DFT results

| formula | system | method | remark | ⁷¹Ga quadrupole coupling C_Q (eQV_zz/h) [MHz] | quadrupolar asymmetry |
|---|---|---|---|---|---|
| a-InGaZnO4 (low density, 5.24 g/cc) | Ga atom (bonded to 4 O; 2.49 Å from the defect) at interstitial H (charge -1; as H on metal; nearest metals Ga at 1.6 Å, Ga at 2.5 Å, In at 2.7 Å, Ga at 3.2 Å and Ga at 3.8 Å) | r2SCAN | such values missed their lab check; a learned potential made the glass; usually not the lowest form at this charge | 13.8 | 0.32 |